fluorinated rutile SnO2(110), with 9.3 F per nm², ligand transfer F* + AlCl2(CH3) → Cl* + AlFCl(CH3), which hands Cl to a top Sn atom (originally bonded to 5 O and 1 F), 1.29 nm² cell by ωB97M-V//r2SCAN+rVV10 (remark: not checked against measurements; sensitive to the slab's thickness) -> energy of the separated products relative to the separated reactants, in the most stable surface configuration found -0.53 eV
chlorinated monoclinic HfO2(-111), with 9.2 Cl per nm², ligand transfer Cl* + HCOOH → HCOO* + HCl, which hands HCOO to a top Hf atom (originally bonded to 4 O and 3 Cl), 1.31 nm² cell by r2SCAN+rVV10 (remark: not checked against measurements; a far lower form of the product probably exists; includes the strain of a crowded layer; the product has a lower form) -> reaction energy ΔE = E(separated products) − E(separated reactants) 0.21 eV
amorphous phase of MgSiO3, reaction Si-O + HCl → Si-Cl + H-O of one molecule with one Si-O bond, search over bonds of this kind, lowest result by r2SCAN on r2SCAN+rVV10 geometries (remark: the same calculation in r2SCAN+rVV10 missed its lab check on reaction energies; a learned potential made the glass; the search is unsure in glasses with a metal) -> ΔE_r with respect to the isolated gas molecule and the empty glass host (exothermic if < 0) 0.48 eV
the reaction Ru(chd)(CO)2* → Ru(CO)2* + chd* on Al/Ru-terminated RuAl(110), chd: 1,3-cyclohexadiene by optB88-vdW//rev-vdW-DF2 (remark: this method puts whole depositions too far uphill) -> ΔE_r (each adsorbed species calculated separately) 0.15 eV
Ge(111) whose top-layer Ge atoms each carry one H, etch step (*Ge)GeF3 + F(g) → *Ge• + GeF4(g) (F• breaking the last Ge-Ge back bond; once the site has reacted with 2 HF), periodic surface cell, 1.25 nm² in area by RPBE//r2SCAN+rVV10 (remark: not checked against measurements; its electronic state is in doubt) -> reaction energy ΔE = E(separated products) − E(separated reactants) -3.74 eV, reaction energy with products still adsorbed, relative to the separated reactants -3.54 eV, desorption energy of the volatile product -0.20 eV
N(CH3)2 transfer from adsorbed Al(N(CH3)2)2Cl to the Al-terminated Ni2Al3(10-11) surface to leave adsorbed Al(N(CH3)2)Cl by RPBE//rev-vdW-DF2 (remark: this method puts whole depositions too far uphill) -> ΔE_r (each adsorbed species calculated separately) -0.03 eV
ring opening of adsorbed cyclo[C(CH)CHCHCHCH] to CHCHCHCHCCH* on Ir(100) by rev-vdW-DF2 (remark: not checked against measurements) -> ΔE_r (each adsorbed species calculated separately) -0.37 eV
surface step Si3H8(ads) → SiH3SiH2(ads) + SiH3(ads) on Ni/Si-terminated NiSi(111) with a preadsorbed acac coverage of 1.9 nm⁻², 1.54 nm² cell, acac: acetylacetonate by RPBE//rev-vdW-DF2 (remark: not checked against measurements; an adsorbed state may be short-lived) -> ΔE_r (each adsorbed species calculated separately) -0.93 eV
the reaction HfI3* → HfI2* + I* on Hf/N-terminated HfN(100) by rev-vdW-DF2 (remark: this method puts whole depositions too far uphill) -> ΔE_r (each adsorbed species calculated separately) -0.07 eV
the reaction cyclo[CH(SiI2)CHCHCHCH]* → cyclo[CH(SiI)CHCHCHCH]* + I* on Sc/Si-terminated ScSi(010) (axes c < a < b) by r2SCAN+rVV10//rev-vdW-DF2 (remark: not checked against measurements) -> ΔE_r (each adsorbed species calculated separately) -0.79 eV
borophosphosilicate glass with three B and two P to 14 Si (modelled as Si28B6P4O75), reaction Si-O + CH3OH → Si-OCH3 + H-O of one molecule with one Si-O bond, at one 1.62 Å bond picked as typical, with the attacked Si bonded to 4 O, and the leaving O to 2 Si at an angle of 143° to the bond by r2SCAN+rVV10 (remark: this method missed its lab check on reaction energies; the glass is a bond-switching model) -> ΔE_r with respect to the isolated gas molecule and the empty glass host (exothermic if < 0) 0.38 eV
(0001) face of beta-Si3N4 carrying 6.0 NH2 and 6.0 NH groups per square nanometer, etch step (*N)2SiF2 + HCl(g) + H2O(g) → (*N)SiClF2 + *NH + H2O(g) (HCl breaking the Si-N back bond, with H2O as the proton's relay; once the site has reacted with 1 HF; the site also has a dative bond to *NH2), simulation box with 1.50 nm² in-plane area by HSE06-D3(BJ)//r2SCAN+rVV10 (remark: not checked against measurements; other bonds change too) -> ΔE on going from isolated reactants to isolated products at the preferred site among those tested -0.95 eV
reaction ZrF4* + SiH3* → ZrF3* + SiH3F* on ZrSi2(021) with Si termination (axis convention c < a < b) by RPBE//rev-vdW-DF2 (remark: this method puts whole depositions too far uphill) -> ΔE_r (each adsorbed species calculated separately) 0.53 eV
reaction Ti(CH3)2Cp2* → Ti(CH3)2(Cp)* + (Cp)* on Si/Ti-terminated C54-TiSi2(131) (axes a < b < c) by optB88-vdW//rev-vdW-DF2 (remark: this method puts whole depositions too far uphill) -> ΔE_r (each adsorbed species calculated separately) -2.09 eV
bare (110)-oriented GaSb substrate, etch step *SbH2 + *SbH → *Sb + SbH3(g) (SbH3 forming from SbH2 and a neighbouring SbH; once the site has reacted with 3 HCl), simulation box with 1.58 nm² in-plane area by r2SCAN+rVV10 (remark: not checked against measurements; other bonds change too; the initial surface may have a lower form) -> reaction energy E_rxn with the separated products as the final state 1.76 eV, reaction energy (to the separated products, at the best site found) 0.90 eV, energy of reaction to the adsorbed products, before desorption 1.14 eV
reaction dmap* + CH3CH2OH* → Hdmap* + CH3CH2O* on Ni(111), Hdmap: 1-dimethylamino-2-propanol, dmap: 1-dimethylamino-2-propoxide by RPBE//rev-vdW-DF2 (remark: not checked against measurements) -> ΔE_r (each adsorbed species calculated separately) 0.08 eV
the reaction CCHCHCCO* → CCHCHC* + CO* on Pt(111) by RPBE//rev-vdW-DF2 (remark: not checked against measurements) -> ΔE_r (each adsorbed species calculated separately) -0.55 eV
reaction NH3* + I* → NH2* + HI* on Al/Cu-terminated η2-CuAl(001) (axes b < c < a) by r2SCAN+rVV10//rev-vdW-DF2 (remark: not checked against measurements) -> ΔE_r (each adsorbed species calculated separately) 1.57 eV
splitting of surface-bound SiBr3I into surface-bound SiBr2I and one bromine adatom on the molybdenum/silicon-terminated (110) face of tetragonal MoSi2 by r2SCAN+rVV10//rev-vdW-DF2 (remark: not checked against measurements) -> ΔE_r (each adsorbed species calculated separately) -0.72 eV
reaction RhCp(CO)2* + O* → RhCp(CO)* + CO2* on Rh(100) by RPBE//rev-vdW-DF2 (remark: this method puts whole depositions too far uphill; an adsorbate's ring lies on the surface, and has nearly left its metal; a ligand is bound by another atom than usual) -> ΔE_r (each adsorbed species calculated separately) 0.41 eV
amorphous phase of Hf2Si2O5N2, reaction Hf-N + HCl → Hf-Cl + H-N of one molecule with one Hf-N bond, search over bonds of this kind, lowest result by rev-vdW-DF2 on r2SCAN+rVV10 geometries (remark: the same calculation in r2SCAN+rVV10 missed its lab check on reaction energies; a learned potential made the glass; the search is unsure in glasses with a metal; the attacked bond doesn't fully break) -> ΔE_r with respect to the isolated gas molecule and the empty glass host (exothermic if < 0) -1.22 eV
five-coordinate site of α-AlF3(01-12), ligand transfer F* + TiCl4 → Cl* + TiFCl3, which hands Cl to a top Al atom (originally bonded to 5 F; already with 2 Cl in place of as many F), periodic surface cell, 1.92 nm² in area by HSE06-D3(BJ)//r2SCAN+rVV10 (remark: not checked against measurements; other bonds change too; the ligand ends on another atom) -> reaction energy ΔE = E(separated products) − E(separated reactants) -0.02 eV
Si(001) 2×1 surface without co-adsorbates, reaction SiHCl2* → SiCl2* + H* (decomposition of an adsorbed fragment; the group's H moves to a surface Si atom that is three or more bonds from its site, and its Si atom bonds to a surface Si atom that is bonded to its site) at neighbouring atoms of two dimers in one row (Si-SiHCl2 and Si-H), slab model with a 2.36 nm² lateral cell by HSE06-D3(BJ)//r2SCAN+rVV10 (remark: not checked against measurements; the reference surface isn't in its lowest form; the reference surface relaxed to a lower form) -> reaction energy (negative = exothermic) -0.66 eV, E_rxn to the product, at the best site located -0.79 eV
fluorinated α-phase Al2O3(0001) with 10.2 F per square nanometre, ligand transfer F* + AlCl(CH3)2 → CH3* + AlFCl(CH3), which hands CH3 to a top Al atom (originally bonded to 2 O and 2 F; already with 2 CH3 in place of as many F), periodic surface cell, 1.37 nm² in area by HSE06-D3(BJ)//r2SCAN+rVV10 (remark: not checked against measurements; other bonds change too; the product has a lower form; the starting surface has a lower form) -> reaction energy ΔE = E(separated products) − E(separated reactants) 3.25 eV, desorption energy of the volatile product 2.45 eV